DFT results

At the DFT-LDA level, rhombohedral InAgAsI (R3m, #160) (-3% biaxial strain in the (11-20) plane) shows an out-of-plane strain ε⊥ for the (11-20) orientation of 3.025 %.